Calculated properties

[DD-PBE0 on HSE06 geometries] zinc-blende BN, substitutional magnesium on the boron site complexed with substitutional magnesium on the boron site, charge 0, spin 1, about C2v symmetry, nucleus: N with 3 B at 1.50 to 1.51 Å and 1 Mg at 1.81 Å, 3.05 Å from the atom with the most spin, mean of 4 alike (remark: probably depends on the cell's size): isotropic ¹⁴N hyperfine coupling a = 1.63 MHz, axial ¹⁴N hyperfine coupling b (A∥ = a + 2b) = 2.24 MHz, quadrupole coupling eQVzz/h of ¹⁴N = -2.54 MHz, net spin on the atom (in its Voronoi cell) = 0.080 electrons
[HSE] GaN, substitutional fluorine on the nitrogen site complexed with substitutional cadmium on the gallium site, charge 0, spin 1/2, about C1 symmetry, nucleus: N with 4 Ga at 1.93 to 1.95 Å, 1.94 Å from the atom with the most spin, the lower in isotropic coupling's size of 2 such (remark: this charge is never the stable one): isotropic ¹⁴N hyperfine coupling a = 30.5 MHz, axial ¹⁴N hyperfine coupling b (A∥ = a + 2b) = 3.03 MHz, quadrupole coupling eQVzz/h of ¹⁴N = -0.22 MHz, field-gradient asymmetry η = 0.42, net spin on the atom (in its Voronoi cell) = 0.069 electrons, net s spin on the atom (in its PAW sphere) = 0.010 electrons
[PBEsol on HSE06 geometries] AlN, substitutional cadmium on the aluminum site, charge 0, spin 1/2, about C3v symmetry, nucleus: N with 3 Al at 1.83 to 1.87 Å and 1 Cd at 2.12 Å, 3.49 Å from the atom with the most spin, mean of 3 alike: isotropic ¹⁴N hyperfine coupling a = 0.84 MHz, axial ¹⁴N hyperfine coupling b (A∥ = a + 2b) = 3.13 MHz, quadrupole coupling eQVzz/h of ¹⁴N = 1.20 MHz, net spin on the atom (in its Voronoi cell) = 0.063 electrons
[HSE] β-Si₃N₄, substitutional palladium on the silicon site, charge +1, spin 1/2, about Cs symmetry, nucleus: N with 2 Si at 1.72 to 1.74 Å and 1 Pd at 1.96 Å, 1.96 Å from the atom with the most spin, mean of 2 alike: isotropic ¹⁴N hyperfine coupling a = 6.25 MHz, axial ¹⁴N hyperfine coupling b (A∥ = a + 2b) = 11.1 MHz, quadrupole coupling eQVzz/h of ¹⁴N = 3.90 MHz, field-gradient asymmetry η = 0.74, net spin on the atom (in its Voronoi cell) = 0.171 electrons, net s spin on the atom (in its PAW sphere) = 0.004 electrons
[HSE] HfZrO4 (Pc), N on O's site next to Si on Hf's site, polar orthorhombic phase, Hf and Zr in alternate (001) planes, charge 0, spin 1/2, on the O site with 2 Hf and 1 Zr at a mean 2.11 Å, about C1 symmetry, nucleus: N with 1 Si at 1.83 Å, 1 Hf at 2.25 Å and 1 Zr at 2.32 Å, part of the defect and with the most spin (remark: this charge is never the stable one): isotropic ¹⁴N hyperfine coupling a = 25.8 MHz, axial ¹⁴N hyperfine coupling b (A∥ = a + 2b) = 38.6 MHz, quadrupole coupling eQVzz/h of ¹⁴N = 4.91 MHz, field-gradient asymmetry η = 0.41, net spin on the atom (in its Voronoi cell) = 0.849 electrons, net s spin on the atom (in its PAW sphere) = 0.020 electrons
[HSE] hexagonal La₂O₃ (P3̄m1, trigonal), substitutional zirconium on the lanthanum site complexed with substitutional nitrogen on the oxygen site, charge +1, spin 1/2, on the O site with 6 La at a mean 2.73 Å, about C1 symmetry, nucleus: N with 1 Zr at 2.34 Å, 5 La at 2.64 to 3.26 Å and 1 O at 2.65 Å, part of the defect and with the most spin (remark: this charge is never the stable one): isotropic ¹⁴N hyperfine coupling a = 16.6 MHz, axial ¹⁴N hyperfine coupling b (A∥ = a + 2b) = 35.6 MHz, quadrupole coupling eQVzz/h of ¹⁴N = 5.68 MHz, field-gradient asymmetry η = 0.17, net spin on the atom (in its Voronoi cell) = 0.855 electrons, net s spin on the atom (in its PAW sphere) = 0.017 electrons
[r²SCAN on HSE06 geometries] Si2N2O (Cmc21), F on O's site next to P on Si's site, charge +1, spin 1/2, about C1 symmetry, nucleus: N with 1 P at 1.64 Å and 2 Si at 1.76 to 1.78 Å, 1.64 Å from the atom with the most spin (remark: in a test radical the isotropic part was over 25% off the all-electron value): isotropic ¹⁴N hyperfine coupling a = 18.4 MHz, axial ¹⁴N hyperfine coupling b (A∥ = a + 2b) = 7.95 MHz